First-principles data

1. RbH2PO4·H2O (space group No. 14), conduction electrons: r2SCAN+SOC Seebeck coefficient at 600 K (doping 1e+18 per cm³) -495 μV/K, Seebeck coefficient at 600 K (doping 1e+19 per cm³) -300 μV/K, Seebeck coefficient at 600 K (doping 1e+20 per cm³) -125 μV/K
2. Lu4Ba3O9 (space group No. 146), p-type conduction: r2SCAN+SOC (remark: The holes are so heavy that they may hop rather than move in bands, which the calculation assumes) Seebeck coefficient at 600 K (doping 1e+18 per cm³) 799 μV/K, Seebeck coefficient at 600 K (doping 1e+19 per cm³) 600 μV/K, Seebeck coefficient at 600 K (doping 1e+20 per cm³) 402 μV/K, Seebeck coefficient at 600 K (doping 1e+21 per cm³) 207 μV/K
3. Sn4TeS3 (space group No. 6), p-type conduction: r2SCAN+SOC (remark: The undoped crystal's own electrons and holes change the coefficient by 10 μV/K or more up to 10¹⁸ per cm³ at 600 K and up to 10¹⁹ at 900 K, and the second set's often at heavier doping and lower temperature too. Those values hang on the gap, and on giving electrons and holes the same relaxation time. r2SCAN usually makes a gap too narrow. HSE06 gives these bands a gap of 0.67 eV) Seebeck coefficient at 600 K (doping 1e+18 per cm³) 457 μV/K, Seebeck coefficient at 600 K (doping 1e+19 per cm³) 334 μV/K, Seebeck coefficient at 600 K (doping 1e+20 per cm³) 137 μV/K, Seebeck coefficient at 600 K (doping 1e+21 per cm³) 41 μV/K
4. MgZnS2 (space group Pmc21), holes: HSE06+SOC Seebeck coefficient at 600 K (doping 1e+18 per cm³) 717 μV/K, Seebeck coefficient at 600 K (doping 1e+19 per cm³) 519 μV/K, Seebeck coefficient at 600 K (doping 1e+20 per cm³) 325 μV/K, Seebeck coefficient at 600 K (doping 1e+21 per cm³) 149 μV/K
5. BiY3O3 (space group No. 12), conduction electrons: HSE06+SOC Seebeck coefficient at 600 K (doping 1e+18 per cm³) -69 μV/K, Seebeck coefficient at 600 K (doping 1e+19 per cm³) -522 μV/K, Seebeck coefficient at 600 K (doping 1e+20 per cm³) -337 μV/K, Seebeck coefficient at 600 K (doping 1e+21 per cm³) -136 μV/K
6. Sc4C3 (space group No. 220), p-type conduction: r2SCAN+SOC (remark: The undoped crystal's own electrons and holes change the coefficient by 10 μV/K or more up to 10¹⁸ per cm³ at 600 K and up to 10¹⁹ at 900 K, and the second set's often at heavier doping and lower temperature too. Those values hang on the gap, and on giving electrons and holes the same relaxation time. r2SCAN usually makes a gap too narrow. HSE06 gives these bands a gap of 1.01 eV) Seebeck coefficient at 600 K (doping 1e+18 per cm³) 476 μV/K, Seebeck coefficient at 600 K (doping 1e+19 per cm³) 302 μV/K, Seebeck coefficient at 600 K (doping 1e+20 per cm³) 131 μV/K, Seebeck coefficient at 600 K (doping 1e+21 per cm³) 41 μV/K
7. Ca2Sr3Si2N6 (space group No. 15), conduction electrons: HSE06+SOC Seebeck coefficient at 600 K (doping 1e+18 per cm³) -479 μV/K, Seebeck coefficient at 600 K (doping 1e+19 per cm³) -284 μV/K, Seebeck coefficient at 600 K (doping 1e+20 per cm³) -115 μV/K
8. Ca3Si2O7 (space group P21/c), holes: r2SCAN+SOC Seebeck coefficient at 600 K (doping 1e+18 per cm³) 726 μV/K, Seebeck coefficient at 600 K (doping 1e+19 per cm³) 527 μV/K, Seebeck coefficient at 600 K (doping 1e+20 per cm³) 330 μV/K, Seebeck coefficient at 600 K (doping 1e+21 per cm³) 138 μV/K
9. SrPO3F (space group P21/c), electrons: HSE06+SOC Seebeck coefficient at 600 K (doping 1e+18 per cm³) -489 μV/K, Seebeck coefficient at 600 K (doping 1e+19 per cm³) -294 μV/K, Seebeck coefficient at 600 K (doping 1e+20 per cm³) -121 μV/K
10. AlGaO3 (space group No. 155), p-type conduction: HSE06+SOC Seebeck coefficient at 600 K (doping 1e+18 per cm³) 825 μV/K, Seebeck coefficient at 600 K (doping 1e+19 per cm³) 627 μV/K, Seebeck coefficient at 600 K (doping 1e+20 per cm³) 430 μV/K, Seebeck coefficient at 600 K (doping 1e+21 per cm³) 238 μV/K
11. BaSb2F12 (space group P-1), electrons: HSE06+SOC Seebeck coefficient at 600 K (doping 1e+18 per cm³) -549 μV/K, Seebeck coefficient at 600 K (doping 1e+19 per cm³) -352 μV/K, Seebeck coefficient at 600 K (doping 1e+20 per cm³) -168 μV/K, Seebeck coefficient at 600 K (doping 1e+21 per cm³) -40 μV/K
12. PtP2O6F2 (space group No. 147), p-type conduction: HSE06+SOC (remark: The holes are so heavy that they may hop rather than move in bands, which the calculation assumes) Seebeck coefficient at 600 K (doping 1e+18 per cm³) 875 μV/K, Seebeck coefficient at 600 K (doping 1e+19 per cm³) 677 μV/K, Seebeck coefficient at 600 K (doping 1e+20 per cm³) 478 μV/K, Seebeck coefficient at 600 K (doping 1e+21 per cm³) 278 μV/K
13. ErKS2 (space group No. 166), p-type conduction: HSE06 Seebeck coefficient at 600 K (doping 1e+18 per cm³) 649 μV/K, Seebeck coefficient at 600 K (doping 1e+19 per cm³) 451 μV/K, Seebeck coefficient at 600 K (doping 1e+20 per cm³) 257 μV/K, Seebeck coefficient at 600 K (doping 1e+21 per cm³) 92 μV/K
14. Mo2Ba3O9 (space group No. 167), conduction electrons: r2SCAN+SOC (remark: The electrons are so heavy that they may hop rather than move in bands, which the calculation assumes) Seebeck coefficient at 600 K (doping 1e+18 per cm³) -771 μV/K, Seebeck coefficient at 600 K (doping 1e+19 per cm³) -573 μV/K, Seebeck coefficient at 600 K (doping 1e+20 per cm³) -374 μV/K, Seebeck coefficient at 600 K (doping 1e+21 per cm³) -174 μV/K
15. tetragonal yttrium oxyfluoride, p-type conduction: HSE06+SOC Seebeck coefficient at 600 K (doping 1e+18 per cm³) 835 μV/K, Seebeck coefficient at 600 K (doping 1e+19 per cm³) 637 μV/K, Seebeck coefficient at 600 K (doping 1e+20 per cm³) 439 μV/K, Seebeck coefficient at 600 K (doping 1e+21 per cm³) 241 μV/K
16. CuBi5S8 (space group No. 5), conduction electrons: HSE06+SOC Seebeck coefficient at 600 K (doping 1e+18 per cm³) -210 μV/K, Seebeck coefficient at 600 K (doping 1e+19 per cm³) -241 μV/K, Seebeck coefficient at 600 K (doping 1e+20 per cm³) -85 μV/K
17. natisite-type TiNa2GeO5, p-type conduction: HSE06+SOC Seebeck coefficient at 600 K (doping 1e+18 per cm³) 739 μV/K, Seebeck coefficient at 600 K (doping 1e+19 per cm³) 540 μV/K, Seebeck coefficient at 600 K (doping 1e+20 per cm³) 342 μV/K, Seebeck coefficient at 600 K (doping 1e+21 per cm³) 146 μV/K
18. skutterudite cobalt triarsenide (space group No. 204), conduction electrons: r2SCAN+SOC (remark: The undoped crystal's own electrons and holes change the coefficient by 10 μV/K or more up to 10¹⁹ per cm³ at 300 K, up to 10²⁰ at 600 K and up to 10²⁰ at 900 K, and the second set's often at heavier doping and lower temperature too. Those values, of which some even have their sign reversed, hang on the gap, and on giving electrons and holes the same relaxation time. r2SCAN usually makes a gap too narrow. HSE06 gives these bands a gap of 0.58 eV) Seebeck coefficient at 600 K (doping 1e+18 per cm³) 90 μV/K, Seebeck coefficient at 600 K (doping 1e+19 per cm³) -45 μV/K, Seebeck coefficient at 600 K (doping 1e+20 per cm³) -331 μV/K, Seebeck coefficient at 600 K (doping 1e+21 per cm³) -164 μV/K
19. scotlandite (lead sulfite), p-type conduction: HSE06+SOC Seebeck coefficient at 600 K (doping 1e+18 per cm³) 668 μV/K, Seebeck coefficient at 600 K (doping 1e+19 per cm³) 470 μV/K, Seebeck coefficient at 600 K (doping 1e+20 per cm³) 274 μV/K, Seebeck coefficient at 600 K (doping 1e+21 per cm³) 100 μV/K
20. Bi2SrO6 (space group No. 193), p-type conduction: r2SCAN+SOC Seebeck coefficient at 600 K (doping 1e+18 per cm³) 760 μV/K, Seebeck coefficient at 600 K (doping 1e+19 per cm³) 561 μV/K, Seebeck coefficient at 600 K (doping 1e+20 per cm³) 365 μV/K, Seebeck coefficient at 600 K (doping 1e+21 per cm³) 181 μV/K
21. layered lithium cobalt oxide (space group No. 166), p-type conduction: HSE06+SOC Seebeck coefficient at 600 K (doping 1e+18 per cm³) 841 μV/K, Seebeck coefficient at 600 K (doping 1e+19 per cm³) 643 μV/K, Seebeck coefficient at 600 K (doping 1e+20 per cm³) 445 μV/K, Seebeck coefficient at 600 K (doping 1e+21 per cm³) 246 μV/K
22. bronze-phase titanium dioxide, conduction electrons: r2SCAN+SOC Seebeck coefficient at 600 K (doping 1e+18 per cm³) -727 μV/K, Seebeck coefficient at 600 K (doping 1e+19 per cm³) -529 μV/K, Seebeck coefficient at 600 K (doping 1e+20 per cm³) -332 μV/K, Seebeck coefficient at 600 K (doping 1e+21 per cm³) -152 μV/K
23. Pb2ZrTiO6 (space group P4mm), holes: r2SCAN+SOC Seebeck coefficient at 600 K (doping 1e+18 per cm³) 591 μV/K, Seebeck coefficient at 600 K (doping 1e+19 per cm³) 393 μV/K, Seebeck coefficient at 600 K (doping 1e+20 per cm³) 204 μV/K, Seebeck coefficient at 600 K (doping 1e+21 per cm³) 70 μV/K
24. Nb3B2 (space group No. 127), p-type conduction: r2SCAN+SOC (remark: The undoped crystal's own electrons and holes change the coefficient by 10 μV/K or more up to 10²¹ per cm³ at 300 K, up to 10²¹ at 600 K and up to 10²¹ at 900 K, and the second set's often at heavier doping and lower temperature too. Those values hang on the overlap, and on giving electrons and holes the same relaxation time. r2SCAN can close a real gap) Seebeck coefficient at 600 K (doping 1e+18 per cm³) 8 μV/K, Seebeck coefficient at 600 K (doping 1e+19 per cm³) 8 μV/K, Seebeck coefficient at 600 K (doping 1e+20 per cm³) 8 μV/K, Seebeck coefficient at 600 K (doping 1e+21 per cm³) 7 μV/K
25. BaIn2O4 (space group P21/m), electrons: r2SCAN+SOC Seebeck coefficient at 600 K (doping 1e+18 per cm³) -446 μV/K, Seebeck coefficient at 600 K (doping 1e+19 per cm³) -253 μV/K, Seebeck coefficient at 600 K (doping 1e+20 per cm³) -93 μV/K
26. Bi2Ba4O (space group No. 139), conduction electrons: HSE06+SOC Seebeck coefficient at 600 K (doping 1e+18 per cm³) -385 μV/K, Seebeck coefficient at 600 K (doping 1e+19 per cm³) -218 μV/K, Seebeck coefficient at 600 K (doping 1e+20 per cm³) -84 μV/K
27. In3AsTeSe2 (space group Cm), holes: HSE06+SOC Seebeck coefficient at 600 K (doping 1e+18 per cm³) 608 μV/K, Seebeck coefficient at 600 K (doping 1e+19 per cm³) 411 μV/K, Seebeck coefficient at 600 K (doping 1e+20 per cm³) 221 μV/K, Seebeck coefficient at 600 K (doping 1e+21 per cm³) 56 μV/K
28. Ca4MgSe5 (space group R-3m), electrons: HSE06+SOC Seebeck coefficient at 600 K (doping 1e+18 per cm³) -582 μV/K, Seebeck coefficient at 600 K (doping 1e+19 per cm³) -384 μV/K, Seebeck coefficient at 600 K (doping 1e+20 per cm³) -194 μV/K, Seebeck coefficient at 600 K (doping 1e+21 per cm³) -51 μV/K
29. GaCaSrGeN (space group No. 11), p-type conduction: HSE06+SOC Seebeck coefficient at 600 K (doping 1e+18 per cm³) 399 μV/K, Seebeck coefficient at 600 K (doping 1e+19 per cm³) 310 μV/K, Seebeck coefficient at 600 K (doping 1e+20 per cm³) 142 μV/K
30. SnZnCu2Te2Se2 (space group No. 5), p-type conduction: r2SCAN+SOC (remark: The undoped crystal's own electrons and holes change the coefficient by 10 μV/K or more up to 10¹⁹ per cm³ at 300 K, up to 10²⁰ at 600 K and up to 10²⁰ at 900 K, and the second set's often at heavier doping and lower temperature too. Those values, of which some even have their sign reversed, hang on the gap, and on giving electrons and holes the same relaxation time. r2SCAN usually makes a gap too narrow. HSE06 gives these bands a gap of 0.50 eV) Seebeck coefficient at 600 K (doping 1e+18 per cm³) -68 μV/K, Seebeck coefficient at 600 K (doping 1e+19 per cm³) -27 μV/K, Seebeck coefficient at 600 K (doping 1e+20 per cm³) 165 μV/K, Seebeck coefficient at 600 K (doping 1e+21 per cm³) 93 μV/K
31. PdIn6Ga2O8 (space group Fm-3m), electrons: r2SCAN+SOC Seebeck coefficient at 600 K (doping 1e+18 per cm³) -368 μV/K, Seebeck coefficient at 600 K (doping 1e+19 per cm³) -183 μV/K, Seebeck coefficient at 600 K (doping 1e+20 per cm³) -61 μV/K
32. B2 RuZr, conduction electrons: r2SCAN+SOC (remark: The undoped crystal's own electrons and holes change the coefficient by 10 μV/K or more up to 10²¹ per cm³ at 300 K, up to 10²¹ at 600 K and up to 10²¹ at 900 K, and the second set's often at heavier doping and lower temperature too. Those values, of which some even have their sign reversed, hang on the overlap, and on giving electrons and holes the same relaxation time. HSE06 gives these bands no gap) Seebeck coefficient at 600 K (doping 1e+18 per cm³) 7 μV/K, Seebeck coefficient at 600 K (doping 1e+19 per cm³) 7 μV/K, Seebeck coefficient at 600 K (doping 1e+20 per cm³) 7 μV/K, Seebeck coefficient at 600 K (doping 1e+21 per cm³) 4 μV/K